rev-vdW-DF2 gives H atom adsorbed on Ru(10$\bar{1}$5) at a H precoverage of 14.8 nm⁻² (lateral cell area: 1.35 nm²) (remark: the layer has a lower arrangement that the search missed) a shortest bond from adsorbate H to surface Ru of 1.79 Å.